Calculated properties

formula  case  functional  remark  result
clean Pt(111)  MoCl5 adsorbed on a full inhibitor layer of trimethoxy(propyl)silane (bound by Si(nPr)(OMe)3 → SiC6H15O3* + ½ H2; 1.8 per nm²), less one molecule per cell,, 1.67 nm² slab cell, gas phase at 10 Pa  transition-state theory on rev-vdW-DF2//r2SCAN+rVV10  not checked against measurements; its electronic state is in doubt; with estimated vibrations  log10 of the equilibrium fractional coverage by the intact molecule, ignoring reactions (400 °C) 0.0
isolated Mo adatom on Rh(111) under 3% biaxial tensile strain  -  PBEsol  -  distance to the nearest Rh atom (at the easiest hop's saddle) 2.21 Å; height above the clean surface's outermost atom (at the easiest hop's saddle) 1.49 Å; Bader charge (at the easiest hop's saddle) 0.70 e; magnitude of its Hirshfeld spin moment (at the easiest hop's saddle) 0.00 μB